DFT results

[r²SCAN] BaLa2O7Ru in P21/c, no. 14: Ru 4d electron count per atom (filled states) = 5.4, centroid of the occupied Ru 4d PDOS (E_VBM = 0) = -4.75 eV, O 2p electron count per atom (filled states) = 4.8, centroid of the occupied O 2p PDOS (E_VBM = 0) = -2.40 eV
[r2SCAN+U] Ba6O8U in Fm-3m, no. 225: O 2p electron count per atom (filled states) = 5.1, oxygen 2p band centre (filled states only, Fermi level at zero) = -4.56 eV
[r2SCAN+U] Gd2V2O7 in C2: O 2p electron count per atom (filled states) = 4.9, centroid of the occupied O 2p PDOS (E_VBM = 0) = -4.52 eV
[r2SCAN+U] CrF6MgTl in Ima2, no. 46: F 2p electron count per atom (filled states) = 5.7, centroid of the occupied F 2p PDOS (E_VBM = 0) = -3.51 eV
[r²SCAN] LaMgGe2 in Pnma: La 5d electron count per atom (filled states) = 2.3, lanthanum 5d band centre (filled states only, Fermi level at zero) = -2.52 eV, La 4f electron count per atom (filled states) = 0.2, lanthanum 4f band centre (filled states only, Fermi level at zero) = -1.70 eV, Ge 4s electron count per atom (filled states) = 1.4, germanium 4s band centre (filled states only, Fermi level at zero) = -9.00 eV
[r²SCAN] CuInSm in P-62m, no. 189: In 5p electron count per atom (filled states) = 2.4, indium 5p band centre (filled states only, Fermi level at zero) = -2.30 eV
[r²SCAN] Ag2Zn2Sn in P4/mbm: Sn 5p electron count per atom (filled states) = 2.9, tin 5p band centre (filled states only, Fermi level at zero) = -3.71 eV
[r²SCAN] Ag3AlY6 in P21/m, no. 11: Y 4d electron count per atom (filled states) = 2.1, yttrium 4d band centre (filled states only, Fermi level at zero) = -1.50 eV, Ag 4d electron count per atom (filled states) = 9.7, silver 4d band centre (filled states only, Fermi level at zero) = -5.27 eV, Al 3p electron count per atom (filled states) = 2.6, aluminum 3p band centre (filled states only, Fermi level at zero) = -1.70 eV
[r2SCAN+rVV10] Br6Cs2HgNb in R-3m, no. 166: Cs 5p electron count per atom (filled states) = 6.0, centroid of the occupied Cs 5p PDOS (E_VBM = 0) = -8.55 eV, Hg 5d electron count per atom (filled states) = 10, centroid of the occupied Hg 5d PDOS (E_VBM = 0) = -5.22 eV, Nb 4d electron count per atom (filled states) = 3.7, Br 4p electron count per atom (filled states) = 5.4
[r²SCAN] Fe2NbSn in Fm-3m, no. 225: Sn 5p electron count per atom (filled states) = 3.1, tin 5p band centre (filled states only, Fermi level at zero) = -4.27 eV
[r2SCAN+rVV10] Y4SnSb2Se in P2/m: Sb 5s electron count per atom (filled states) = 1.5, antimony 5s band centre (filled states only, Fermi level at zero) = -9.32 eV, Sb 5p electron count per atom (filled states) = 3.9, antimony 5p band centre (filled states only, Fermi level at zero) = -2.42 eV, Se 4p electron count per atom (filled states) = 4.7, selenium 4p band centre (filled states only, Fermi level at zero) = -4.25 eV
[r²SCAN] GaRhMoO6 in P42nm: Mo 4d electron count per atom (filled states) = 3.3, centroid of the occupied Mo 4d PDOS (E_VBM = 0) = -5.45 eV, O 2p electron count per atom (filled states) = 4.8, centroid of the occupied O 2p PDOS (E_VBM = 0) = -4.09 eV
[r²SCAN] Al6AuGd2Si4 in R-3m, no. 166: Al 3p electron count per atom (filled states) = 2.0, aluminum 3p band centre (filled states only, Fermi level at zero) = -4.66 eV, Si 3p electron count per atom (filled states) = 3.2, silicon 3p band centre (filled states only, Fermi level at zero) = -3.41 eV
[r²SCAN] B3ClEu5O9 in C2221, no. 20: O 2p electron count per atom (filled states) = 4.9, centroid of the occupied O 2p PDOS (E_VBM = 0) = -6.44 eV, Cl 3p electron count per atom (filled states) = 5.3, centroid of the occupied Cl 3p PDOS (E_VBM = 0) = -6.60 eV
[r2SCAN+U] CuHgPtO4 in Imma: O 2p electron count per atom (filled states) = 5.0, centroid of the occupied O 2p PDOS (E_VBM = 0) = -3.90 eV
[r²SCAN] PPd6Sb2 in P-62m, no. 189: P 3p electron count per atom (filled states) = 3.5, phosphorus 3p band centre (filled states only, Fermi level at zero) = -5.69 eV